{"compound": "Zr4I8BrCl3", "space_group": "Cm", "method": "rev-vdW-DF2", "ΔH_f [eV/atom]": -1.48}
{"compound": "PtAg4Cu3", "space_group": "Pmmm", "method": "r²SCAN", "ΔH_f [eV/atom]": 0.07}
{"compound": "Y3Ru2Zn", "space_group": "P4/mmm", "method": "r²SCAN+SOC", "remark": "doubtful: it includes the strain energy of another functional's geometry", "ΔH_f [eV/atom]": -0.39}
{"compound": "Ba2MgF6", "space_group": "I4/mmm", "method": "SevenNet-0 (machine-learned potential)", "ΔH_f [eV/atom]": -3.73}
{"compound": "Nb2Mn3Si", "space_group": "P63/mmc", "method": "DFT-LDA", "remark": "doubtful: it includes the strain energy of another functional's geometry", "ΔH_f [eV/atom]": -0.38}
{"compound": "HfPd2Ag", "space_group": "P4/mmm", "method": "r²SCAN", "ΔH_f [eV/atom]": -0.58}
{"compound": "MgYPt4Al2", "space_group": "R-3m", "method": "r²SCAN", "ΔH_f [eV/atom]": -1.09}
{"compound": "Ca3La6BC2Sn3", "space_group": "C2/m", "method": "PET-OMAD-S (machine-learned potential)", "ΔH_f [eV/atom]": -0.41}
{"compound": "ZrPdSn", "space_group": "Pnma", "method": "r²SCAN", "remark": "doubtful: it includes the strain energy of another functional's geometry", "ΔH_f [eV/atom]": -0.70}
{"compound": "ZrO2I2", "space_group": "P-1", "method": "r²SCAN+D3(BJ)", "ΔH_f [eV/atom]": -1.64}
{"compound": "Hf3SSe2Te3", "space_group": "R3", "system": "free-standing 2D crystal, layer number N = 1", "method": "PET-OMat-S (machine-learned potential)", "remark": "doubtful: it includes the strain energy of another functional's geometry", "ΔH_f [eV/atom]": -1.12}
{"compound": "α-sodium vanadium trioxide", "space_group": "C2/c", "method": "WC", "remark": "doubtful: it includes the strain energy of another functional's geometry", "ΔH_f [eV/atom]": -2.39, "measured": "formation enthalpy = -1151 kJ/mol, or -2.3868 eV/atom (298 K)"}